crystal & case & theory & remark & principal ¹⁴N hyperfine value (smallest in size) [MHz] & principal ¹⁴N hyperfine value (middle in size) [MHz] & principal ¹⁴N hyperfine value (largest in size) [MHz] & core-polarization part of the isotropic ¹⁴N hyperfine coupling [MHz] \\
\hline
cubic BN & S–O complex (SN–ON), charge +1, spin 1/2, about Cs symmetry, nucleus: N with 4 B at 1.55 to 1.57 Å, 3.68 Å from the atom with the most spin, mean of 2 alike & hybrid DFT (HSE06) & this charge is never the stable one & 9.00 & 9.01 & 10.2 & -0.14 \\
hexagonal GaN & Li–Ca complex (LiGa–CaGa), charge -2, spin 1/2, about Cs symmetry, nucleus: N with 4 Ga at 1.93 to 1.97 Å, 2.91 Å from the atom with the most spin, mean of 2 alike & hybrid DFT (HSE06) & - & 1.68 & 1.70 & 7.03 & -1.62 \\
β-N₄Si₃ & Ir incorporated on the Si sublattice (IrSi), charge -1, spin 1, about Cs symmetry, nucleus: N with 2 Si at 1.66 to 1.67 Å and 1 Ir at 1.94 Å, 1.94 Å from the atom with the most spin & hybrid DFT (HSE06) & the ground state is unsure & 3.08 & 9.23 & 12.2 & -4.39 \\
2H-AlN & Ir incorporated on the Al sublattice (IrAl), charge -2, spin 1, about C3v symmetry, nucleus: N with 3 Al at 1.82 to 1.83 Å and 1 Ir at 2.25 Å, 2.25 Å from the atom with the most spin, mean of 3 alike & hybrid DFT (HSE06) & - & 5.85 & 6.46 & 11.6 & -1.74 \\